When decohesion between adjacent (10-10) planes in trigonal SnS2 in P-3m1, No. 164 (1T polytype, cleaved between atomic planes 1.06 Å apart, S-terminated on both sides) is calculated with r2SCAN+rVV10, the bonds cut per unit area of the cleavage plane is 9.2 per nm² and the longitudinal modulus along the plane normal is 135 GPa.

When cubic In2O3 in Ia-3, No. 206 (bixbyite-type, [110] tensile loading, all other stress components relaxed) is calculated with r2SCAN, the transverse strain along [001] at 1% tensile strain is -0.3 %, the transverse strain along [001] at 2.5% tensile strain is -0.8 %, the transverse strain along [001] at 5% tensile strain is -1.7 %, the transverse strain along [001] at 7.5% tensile strain is -2.6 %, the transverse strain along [001] at 10% tensile strain is -3.4 % and the transverse strain along [001] at 12.5% tensile strain is -4.2 %.

We ran rev-vdW-DF2 on Al(CH3)F2 adsorbed on the Rh(100) surface (remark: this method missed its lab check; some starts fell apart, so it may be short-lived) and found that its surface binding energy of the adsorbate, E_b (negative if bound) is -1.23 eV and its ΔE_form (ref. Al(s), CH4(g), HF(g), H2(g)) is -3.29 eV.

We ran optB88-vdW//rev-vdW-DF2 on NH3* → NH2* + H* on Ru(10-15) with 2.4 Me-amd per nm² (1.69 nm² cell, Me-amd: N,N'-dimethylacetamidinate) (remark: the same calculation in rev-vdW-DF2 missed its lab check on clean surfaces' barriers; the clean surface's cell may differ in width) and found that its change in apparent activation energy relative to the clean surface, both measured from the gas phase is 0.68 eV.

When a Ta atom (bonded to 5 O at 1.83 to 2.14 Å; 2.4 Å from the defect's centre; 3.3 Å into the amorphous Ta2O5 from the electrode's outer plane) at an O vacancy (1.9 Å into the amorphous Ta2O5 from the electrode's outer plane) in a stack of TiN(001)/amorphous Ta2O5/TiN(001) with an excess of 5.2 O atoms nm⁻² is calculated with r2SCAN ΔSCF (remark: atoms' shifts narrowly missed their lab check; one small model of the interface; a lower structure may be missing; a final state screened by an electron from the metal, up to 1 eV under the poorly screened one; the shift's zero is unsure by a few tenths of an eV), the Ta 4f core-level shift relative to the mean binding energy 3 to 5.5 Å from the metal in defect-free amorphous Ta2O5 is -0.29 eV.

When Ga in place of one Co atom 1.9 Å below the Co/Si-terminated CoSi2(110) surface is calculated with BEEF-vdW on rescaled rev-vdW-DF2 geometries (remark: the same calculation in rev-vdW-DF2 missed its lab check on pure metals; metastable, as a structure with a displaced host atom lies lower), the E_f(Ga_Co) vs. GaH3(g) − 3/2 H2(g) and FM solid Co is 0.87 eV and the energy of segregation from the corresponding site 3.8 Å deep to this site (negative if favorable) is -0.13 eV.

We ran r2SCAN on an O atom (bonded to 3 Ga; 3.38 Å from the defect) at interstitial H (charge -1; as a hydroxyl; nearest metals Ga at 2.4 Å, Ga at 2.5 Å, Ga at 2.6 Å, Ga at 2.6 Å and Ga at 2.9 Å) in Ga-Zn-O in the amorphous phase (Ga:Zn at. ratio 5:1) (remark: not checked against measurements; a learned potential made the glass; metals trap two of the electrons; includes a lasting rearrangement of the glass; without the cell's charged background, about 0.2 eV higher per unit of positive charge; with the core hole its sign may differ) and found that its initial-state contribution to the O 1s binding energy shift from the average over O atoms in the defect-free film is 0.08 eV and its initial-state chemical shift of the O 1s XPS binding energy from the same atom's defect-free value is 0.10 eV.

We ran r2SCAN on an O atom (bonded to 4 In; 2.37 Å from the defect) at an O vacancy holding one H (charge +1; as H on metal; the missing O was bonded to 3 In and 1 Ga; nearest metals In at 2.5 Å, In at 2.5 Å, In at 2.7 Å, Ga at 2.7 Å and In at 3.0 Å) in In-Ga-O in the amorphous phase (In:Ga at. ratio 1:1) (remark: not checked against measurements; a learned potential made the glass; includes a lasting rearrangement of the glass; without the cell's charged background, about 0.2 eV higher per unit of positive charge; with the core hole its sign may differ) and found that its initial-state contribution to the O 1s binding energy shift from the average over O atoms in the defect-free film is -0.14 eV and its initial-state chemical shift of the O 1s XPS binding energy from the same atom's defect-free value is -0.31 eV.

We ran DD-r2SCAN on Mn on Y's site in cubic Y2O3 in Ia-3 (on the Y site with 6 O neighbours at a mean 2.28 Å, net spin 3 μB at charge +1 and 4 μB at charge 0) and found that its transition level ε(+1/0) measured from the VBM is 2.37 eV and its transition level ε(+1/0) measured down from the CBM is 4.44 eV.

When the nearest metal to an H on metal at an O vacancy holding one H (charge +1) in In-Ga-O in the amorphous phase (In:Ga at. ratio 1:2) is calculated with HSE06 on r2SCAN geometries (remark: such values missed their lab check; a learned potential made the glass; some sites aren't minima in HSE06; some sites include a lasting rearrangement of the glass), the gallium-71 quadrupolar coupling magnitude C_Q averaged across 21 sites where the atom is gallium is 23.3 MHz, the min abs(C_Q) of ⁷¹Ga for 21 sites with Ga as that atom is 6.0 MHz, the greatest absolute value of e²qQ/h (C_Q) for ⁷¹Ga among 21 such sites occupied by gallium is 47.0 MHz, the 1σ spread in the absolute ⁷¹Ga quadrupole coupling constant C_Q across 21 sites where the atom is Ga is 10.6 MHz, the mean magnitude of the ⁷¹Ga quadrupole coupling constant C_Q over the 13 sites bonded to 3 O and 1 H is 23.1 MHz and the mean magnitude of the ⁷¹Ga quadrupole coupling constant C_Q over the 8 sites bonded to 4 O and 1 H is 23.5 MHz.

When a gold atom occupying an aluminum lattice site (Au_Al) in alpha-Al2O3 in R-3c, No. 167 (charge +1, spin 1/2, about C1 symmetry, nucleus: O with 3 Al at 1.87 to 2.02 Å and 1 Au at 1.98 Å, 1.98 Å from the atom with the most spin) is calculated with PBEsol on HSE06 geometries, the a_iso(¹⁷O) is -11.8 MHz, the A_dip(¹⁷O) (A∥ = A_iso + 2A_dip) is -5.39 MHz, the C_Q(¹⁷O) is -7.34 MHz and the net unpaired spin inside the atomic Voronoi polyhedron is 0.029 electrons.

When a shorted capacitor of wurtzite Al0.67Sc0.33N (0001) between Ti-ended TiN(111) electrodes (8 cation planes thick, ordered alloy with zigzag chains of the rarer cation, rock-salt TiN strained to fit the film, abrupt single-domain model, with 1 N removed and 1 O added for each outermost cation at its top interface) is calculated with PBEsol on r2SCAN+rVV10 geometries (remark: not checked against measurements; the electrode is strained by up to 5.6%; a band edge is near the Fermi level in r2SCAN+rVV10, so carriers may spill into the film), the ΔΦ_Bn (mean of top and bottom interfaces, up minus down polarization) is -1.03 eV.